Simulation summary

Within r2SCAN meta-GGA, Bi substituting for Cu (site 1 of 3) in Cu2C3S3 (space group P-1) (25% Bi) is found to have a N(E) within ~0.4 eV of EF of 0.239 states/eV per atom.

The (11-20) facet of Sc4Pd2AuIn intermetallic (space group R-3m, No. 166) (7.1-Å-thick slab) was studied in r2SCAN meta-GGA, where its work function equals 3.7 eV.

Within DFT (PBEsol), a Zr-for-vanadium substitution in paramontroseite VO2 (space group Pnma, No. 62) (sublattice concentration 1/8) is found to have a N(E) within ~0.4 eV of EF of 0.518 states/eV per atom, a spin polarisation in the vicinity of the Fermi level of 90.69 %, a total spin magnetic moment of the cell of 7 Bohr magnetons and a maximum atom-resolved spin moment of 0.894 Bohr magnetons.

Within rev-vdW-DF2, Ga substituting for In (site 1 of 2) in In2Al4N5As (space group P3m1) (1 in 6) (remark: doubtful: it includes the strain energy of another functional's geometry) is found to have an energy of substitution of -1.4 eV.